- zinc-blende GaP (F-43m), O on P's site next to Zn on Ga's site, net spin 1 μB at charge -1 and 0 μB at charge -2: HSE06 + one-dimensional multiphonon theory (remark: one charge is never the lowest (negative U); the pair isn't bound at some charges; one vibration describes it poorly; depends on where the coupling is taken; such values missed their lab check badly, and real capture can be far faster) σn(T = 300 K) for direct multiphonon capture of an electron at a defect of charge -1 9.4e-16 cm², σn(T = 150 K) for direct multiphonon capture of an electron at a defect of charge -1 1.5e-16 cm², σn(T = 450 K) for direct multiphonon capture of an electron at a defect of charge -1 1.8e-15 cm², electron capture coefficient Cn at 300 K by direct multiphonon capture, initial charge state -1 1.8e-08 cm³/s, Ea of the electron capture cross section around 300 K, defect initially in charge state -1 0.05 eV
- monoclinic Ga₂O₃, (Si_Ga + Oᵢ) complex, charge -1, on the Ga site with 4 O at 1.84 to 1.87 Å, atom: Si with 5 O at 1.70 to 1.78 Å, part of the defect: HSE06 ΔSCF on r²SCAN geometries (remark: such values missed their lab check; the frozen core may make Si's shifts 10 to 20% too large) Si 2p core-level shift with respect to Si_Ga in the +1 charge state -1.11 eV
- B at the Σ9 (221)[11̄0] symmetric tilt boundary in face-centred cubic Ir, interstitial solute, 4.51×10¹⁴ atoms/cm²: PBEsol + SOC + Landauer transport (remark: the same calculation in r2SCAN missed its lab check on pure metals' clean boundaries; may not be converged) segregation-induced change in GB specific resistance 0.020 fΩ m², area-specific resistance 0.692 fΩ m², average probability of electron reflection 56.5 %, specific Landauer conductance (per unit area) 0.8159 ×10¹⁵ S/m²
- reaction Ru(tmm)(CO)3* → Ru(CO)3* + tmm* on Ru(0001) precovered with 3.8 NH per nm², 1.59 nm² cell, tmm: trimethylenemethane: rev-vdW-DF2 (remark: this method missed its lab check on clean surfaces' barriers; the barrier may be too high, as the path starts above the reactants' lowest state; DFT didn't follow the whole path) apparent activation barrier, referenced to the gas-phase reactant -2.02 eV